Computed values

[rev-vdW-DF2] atomic Ru adsorbed on Ru/Si-terminated CsCl-type RuSi(110) precovered with 12.3 Si per nm², cell cross-section 0.97 nm^2 (remark: the surface itself rearranges): shortest bond from adsorbate Ru to surface Si = 2.28 Å, shortest bond from adsorbate Ru to surface Ru = 2.87 Å
[PBE0-D3(BJ)/SMD//B3LYP-D4] oxidation of the Ge–Si bond in SiGe (modeled as a GeH(OH)2-SiH3 cluster) by H2O2 together with F⁻ in aqueous solution, alternative pathway (not the lowest found), stepwise oxidation, +3 explicit H2O, 1 M etchant preassociated (remark: this method missed its lab check; rough, as a constrained structure stands in for a saddle; ωB97M-V's barriers for Ge and SiGe are far above those from measured etch rates): Gibbs energy barrier at 25 °C (largest rise from the reactants or any minimum reached first) = 73.9 kJ/mol
[DD-r²SCAN] zinc-blende GaP (F-43m), Ag on Ga's site, net spin 2 μB at charge 0 and 1 μB at charge -1 (remark: the spin is unsure): mass-weighted displacement ΔQ between the charge states (0/-1) = 1.71 amu^½ Å, largest displacement of an atom between the charge states (0/-1) = 0.07 Å
[DFT-HSE06] cubic C (Fd-3m), silicon-vacancy complex (Si_C–V_C), charge -1, spin 1/2, about C2h symmetry, nucleus: C with 4 C at 1.53 to 1.55 Å, 2.47 Å from the atom with the most spin, mean of 4 alike: principal ¹³C hyperfine value (smallest in size) = 4.25 MHz, principal ¹³C hyperfine value (middle in size) = 4.31 MHz, principal ¹³C hyperfine value (largest in size) = 10.3 MHz, core-polarization part of the isotropic ¹³C hyperfine coupling = -1.94 MHz